| Crystal | Space group | Case | Method | Remark | Result |
|---|---|---|---|---|---|
| amorphous Ga-Zn oxide (Ga:Zn = 5:1) | - | O atom (bonded to 3 Ga; 3.19 Å from the defect) at interstitial H (charge -1; as a hydroxyl; nearest metals Ga at 2.4 Å, Ga at 2.5 Å, Ga at 2.9 Å, Ga at 3.0 Å and Ga at 3.2 Å) | r2SCAN | not checked against measurements; a learned potential made the glass; metals trap two of the electrons; includes a lasting rearrangement of the glass; without the cell's charged background, about 0.2 eV higher per unit of positive charge; with the core hole its sign may differ | initial-state O 1s binding-energy shift (relative to its element's mean in the defect-free film) 0.02 eV; initial-state O 1s binding-energy shift (relative to the same atom without the defect) -0.11 eV |
| F transfer to the surface (NbF5* → NbF4* + F*) on the Si-terminated NbSi2(10-12) slab with a preadsorbed H layer of 9.8 atoms nm⁻² | - | cell cross-section 1.53 nm^2 | rev-vdW-DF2 | this method missed its lab check on clean surfaces' barriers; the layer rearranges into a higher form than its reference, and a lower one may exist; it binds differently on the clean surface | energy of the transition state less that on the clean surface, both relative to the gas 0.59 eV |
| free-standing puckered GeS ML with Se at one S site | - | - | HSE06 | the defect holds the carrier little better than the perfect sheet does; an unsure charge correction; such values missed their lab check | transition level above valence band (0/-2) 2.75 eV; transition level below conduction band (0/-2) -0.29 eV; transition level relative to the vacuum level (0/-2) -2.85 eV |
| zinc-blende GaAs | F-43m | Ni on Ga's site, neutral, 3 unpaired electrons, 1e20 defects/cm³ | PBEsol (partly with r2SCAN force constants) + T-matrix and Boltzmann transport | the same calculation in r2SCAN missed its lab check; leaves out scattering by the defect's spin or reorientation; from a small supercell, whose images affect the defect strongly; sensitive to a small gap between the defect's levels | mean phonon-defect scattering rate from the mass change alone (0.5 THz) 0.00034 ns⁻¹; mean phonon-defect scattering rate from the mass change alone (1 THz) 0.0070 ns⁻¹; mean phonon-defect scattering rate from the mass change alone (1.5 THz) 0.065 ns⁻¹; mean phonon-defect scattering rate from the mass change alone (2 THz) 0.53 ns⁻¹; mean phonon-defect scattering rate from the mass change alone (3 THz) 1.4 ns⁻¹; mean phonon-defect scattering rate from the mass change alone (4 THz) 0.22 ns⁻¹ |